DFT results

formula, space group, functional, result
Sr3CrNb2O9, "P-3m1, No. 164", r2SCAN+U, net magnetic moment 0.13 μB per atom
MnNi12Zn3, P4/mmm, r²SCAN, plasma frequency 4.47 eV; rms Fermi velocity 3.47 ×10⁵ m/s; resistivity times mean free path 10.3 ×10⁻¹⁶ Ω m²; lowest plasma frequency 4.05 eV; highest plasma frequency 4.66 eV; resistivity times mean free path along best axis 9.38 ×10⁻¹⁶ Ω m²
RbPH, "P1, No. 1", r2SCAN+rVV10, hole mass (at 16° from a) 1.3 m_e; hole mass (at 12° from [10−1]) 3.6 m_e; hole mass (at 4° from the normal to the ac plane) 8.0 m_e
MoCo5, "P-62m, No. 189", r²SCAN, volume 11.3 Å³ per atom
FeRuRh6, "P4/mmm, No. 123", r²SCAN, states at the Fermi level per eV per atom of its element (Fe 3d) 0.64; states at the Fermi level per eV per atom of its element (Ru 4d) 1.66; states at the Fermi level per eV per atom of its element (Rh 4d) 0.82
Na3La9O3(BO3)8, "P-62m, No. 189", r2SCAN + spin-orbit coupling, valence spin splitting 0.00 meV; conduction spin splitting 0.00 meV
Nb3Ga2N, "P4132, No. 213", r²SCAN, formation energy -0.74 eV per atom
CrV3Se6, "R3, No. 146", HSE06, calculated least direct gap 0.23 eV
ScNb, "P21/m, No. 11", r²SCAN, states at the Fermi level 0.58 per eV per atom
Hf2MnCo6, "Fmmm, No. 69", r²SCAN, magnetisation 1.10 T; spin polarisation at Fermi level -42 %
Zr3PdPt2ZnGa2, "Amm2, No. 38", r²SCAN, states at Fermi level with spin-orbit coupling 0.30 per eV per atom
YCu9Ag2, "R-3m, No. 166", r²SCAN, unscreened plasma energy of free electrons 4.84 eV; least unscreened plasma energy over polarisations 4.38 eV; lowest plasmon 7.57 eV; plasmonic quality −ε1/ε2 at 633 nm 0.92; sunlight absorbed by an opaque piece 28 %; daylight through a 10 nm film 31 %
AgHg2GaTe4, I-42m, r2SCAN+rVV10, electron density of states mass 0.025 m_e; effective density of conduction states at 300 K 9.7e+16 per cm³; distance to the next conduction band 1.90 eV; hole mass 0.55 m_e; hole density of states mass 1.1 m_e; effective density of valence states at 300 K 3e+19 per cm³
RaTl3, "P63/mmc, No. 194", r²SCAN, formation energy -0.33 eV per atom
Ca2Pt3GaAl4, P-4m2, r²SCAN, states at the Fermi level 0.45 per eV per atom
YMgCu10, "Pmmm, No. 47", r²SCAN, plasma frequency 5.57 eV; rms Fermi velocity 6.63 ×10⁵ m/s; resistivity times mean free path 11.2 ×10⁻¹⁶ Ω m²; lowest plasma frequency 4.62 eV; highest plasma frequency 6.60 eV; resistivity times mean free path along best axis 8.42 ×10⁻¹⁶ Ω m²